First-principles data

1. amorphous phase of In-Ga-Zn-O with 5:1:3 cation stoichiometry, Ga atom (with a share of the trapped electrons; neighbours O at 1.88, 1.95 and 1.97 Å; nearest metal In at 2.64 Å; 4.63 Å from the defect) at interstitial H (charge -1; as a hydroxyl; nearest metals Zn at 2.6 Å, Zn at 2.6 Å, In at 2.6 Å, In at 2.6 Å and Ga at 2.7 Å): HSE06 on r2SCAN geometries (remark: such values missed their lab check; a learned potential made the glass; metals trap two of the electrons, and in HSE06 such forms are almost never as stable as charge +1; includes a lasting rearrangement of the glass) C_Q(⁷¹Ga) -21.6 MHz, electric-field-gradient (EFG) asymmetry η 0.31
2. wz-GaN:Mg,Ti with 16.7% Mg and 16.7% Ti as percentages of all cation sites, Ga32Mg8Ti8N48 SQS (one configuration), (0001) film strained biaxially by -2%, homogeneous +P to -P or reverse switching through the layered hexagonal structure: GGA-PBEsol (remark: the same calculation in r2SCAN+rVV10 missed its lab check; real films switch at far lower fields) intrinsic coercive field from the maximum slope of the switching path, forward 36.1 MV/cm, backward intrinsic coercive field (maximum-slope estimate from the switching path) 35.5 MV/cm
3. beta-silicon nitride, hafnium–vacancy defect pair (Hf_Si–V_N), net charge 0, electron spin 1/2, host N site with 3 bonds to Si averaging 1.73 Å, symmetry close to Cs: HSE total hafnium spin population 0.27 electrons, total nitrogen spin population 0.28 electrons, total silicon spin population 0.45 electrons
4. amorphous In-Zn-O with In:Zn = 5:1, O atom (bonded to 4 In at 2.12 to 2.24 Å), quenched, defect-free, sample ID 6: r2SCAN with semicore states (remark: such values missed their lab check; a learned potential made the glass) oxygen-17 quadrupolar coupling C_Q -2.14 MHz